DFT results

Cu (Fm-3m), free-standing 1.24 nm thick (111) film, 6 atomic layers, with 9 O atoms/nm² adsorbed in an ordered layer on the top face, 300 K, current along [10-1]; r2SCAN (remark: not checked against measurements; magnetic here, unlike the bulk, perhaps spuriously; functionals differ widely on its moments); width-normalised ballistic conductance for a chemical potential shift of -0.2 eV 11.2 G₀/nm; width-normalised ballistic conductance for a chemical potential shift of -0.1 eV 11.6 G₀/nm; width-normalised ballistic conductance for a chemical potential shift of +0.1 eV 11.3 G₀/nm; width-normalised ballistic conductance for a chemical potential shift of +0.2 eV 12.1 G₀/nm